Mg2TiRh4In in P4/mmm was studied in DFT-r2SCAN, where its lattice constant a equals 4.369 Å, its lattice constant c equals 6.294 Å, its density equals 8.612 g/cm³ and its mean distance to the nearest neighbour equals 2.673 Å.

Within DFT-PBEsol, Ba4Ag in Pm-3m is found to have a bulk modulus of 14 GPa.

CuAl2Se3I in Cm, no. 8 (at p = 4 GPa) was studied in SevenNet-0 (machine-learned potential), where its volume equals 23.8 Å³/atom.

Ga2Al3P2Sb3 in R3m, no. 160 (at p = 1.5 GPa) was studied in AM05, where its volume equals 24.8 Å³/atom.

Within SCAN, KTaF6 in Fm-3m, no. 225 is found to have a calculated smallest direct gap of 7.201 eV.

Within DFT-r2SCAN, Cd4Zn3S6Se in R3m, no. 160 (+0.5% (0001) biaxial strain) (remark: without LO-TO splitting) is found to have a highest zone-center phonon frequency of 333 cm-1.

IrRhZnAl in F-43m (-2.4% biaxial strain in the (110) plane, other dimensions held) was studied in OFR2, where its calculated band gap equals 0.00 eV.

Within rSCAN, CaLi2In in Fm-3m is found to have a volume of 22.1 Å³/atom.